r²SCAN gives (Y,Zr)Ox-inserted amorphous SiO2/HfO2 (inserted cations: 50% Y, 50% Zr) (remark: a learned potential made the glass) a ΔVth of -0.286 V, an extra thickness of 2.60 Å and an E_form per cation w.r.t. crystalline oxide of 0.151 eV.